DFT results

According to DFT-r2SCAN, Cu₃ScS₃ (space group R-3) has a mean phonon frequency (Cu) of 110 cm-1, a mean phonon frequency (Sc) of 182 cm-1 and a mean phonon frequency (S) of 259 cm-1.
According to HSE06 with spin–orbit coupling, holes in the valence band of diselenium pentoxide (Se₂O₅) (space group P2₁/c) has a Seebeck coefficient at 300 K (doping 1e+18 per cm³) of 610 μV/K, a Seebeck coefficient at 300 K (doping 1e+19 per cm³) of 412 μV/K, a Seebeck coefficient at 300 K (doping 1e+20 per cm³) of 220 μV/K and a Seebeck coefficient at 300 K (doping 1e+21 per cm³) of 72 μV/K.